Calculated properties

* In3PAsSb (space group P3m1), +1.5% shear strain between [1-100] and [0001]: MACE-MPA-0 (machine-learned potential) strain energy per atom 0.346 meV atom⁻¹, τ 0.241 GPa
* In2GaAl3P6 (space group Cm), +1% uniaxial strain along [010]: PET-OMat-S (machine-learned potential) strain energy per atom 0.716 meV atom⁻¹, uniaxial stress (tension positive) 1.022 GPa
* ZrGe2N4 (space group R3m), -1.5% uniaxial strain along [0001]: GGA-PBEsol strain energy per atom 1.970 meV atom⁻¹, uniaxial stress (tension positive) -3.456 GPa
* orthorhombic tridymite (SiO2) (space group C2221), -1.2% biaxial strain in the (001) plane: GGA-PBE strain energy per atom 1.163 meV atom⁻¹, mean in-plane stress σ_∥ (positive = tensile) -0.808 GPa
* WSSe, sheet, +1.6% biaxial strain in its plane: GFN1-xTB (tight binding) strain energy per atom 6.179 meV atom⁻¹, average in-plane stress (tensile positive) 1.965 N/m
* ordered Ba0.5Ca0.5TiO3 (space group Fm-3m), +2% biaxial strain in the (110) plane: GGA-PBEsol strain energy per atom 10.64 meV atom⁻¹, mean in-plane stress σ_∥ (positive = tensile) 6.925 GPa
* TiAl (space group P4/nmm), +2% uniaxial strain along [110]: GGA-PBEsol (remark: doubtful) strain energy per atom 1.693 meV atom⁻¹
* ordered CsAuBr2.5Cl0.5 (space group Fmm2), +3% biaxial strain in the (001) plane, other dimensions held: GGA-PBE strain energy per atom 3.837 meV atom⁻¹, mean in-plane stress σ_∥ (positive = tensile) 0.557 GPa
* ordered GaP0.5As0.5 (space group P3m1), +1.6% uniaxial strain along [0001], other dimensions held: PET-OMat-S+D3(BJ) (machine-learned potential) strain energy per atom 2.770 meV atom⁻¹, uniaxial stress (tension positive) 2.520 GPa
* MnCoF4 (space group Cmm2), +0.8% uniaxial strain along [010]: MACE-MPA-0 (machine-learned potential) strain energy per atom 0.333 meV atom⁻¹, uniaxial stress (tension positive) 1.009 GPa
* PdAuSn2 (space group P-3m1), +1% uniaxial strain along [0001]: CHGNet 0.3.0 (machine-learned potential) strain energy per atom 0.228 meV atom⁻¹, uniaxial stress (tension positive) 0.241 GPa
* HAlO2 (space group Pa-3), +0.8% uniaxial strain along [001]: SevenNet-l3i5 (machine-learned potential) strain energy per atom 0.481 meV atom⁻¹, uniaxial stress (tension positive) 2.771 GPa
* In2AlN3 (space group Cmc21), -3% uniaxial strain along [010]: GGA-PBEsol strain energy per atom 7.697 meV atom⁻¹, uniaxial stress (tension positive) -5.716 GPa
* YSc2In2N5 (space group R-3m), -0.5% biaxial strain in the (0001) plane: MACE-MPA-0 (machine-learned potential) strain energy per atom 0.778 meV atom⁻¹, mean in-plane stress σ_∥ (positive = tensile) -1.981 GPa
* Au4In3Sn (space group Pmm2), +1.5% biaxial strain in the (010) plane: PET-OMat-S (machine-learned potential) strain energy per atom 1.155 meV atom⁻¹, mean in-plane stress σ_∥ (positive = tensile) 0.522 GPa
* Na2HCl (space group R-3m), +0.5% biaxial strain in the (10-10) plane: GGA-PBE strain energy per atom 0.101 meV atom⁻¹, mean in-plane stress σ_∥ (positive = tensile) 0.200 GPa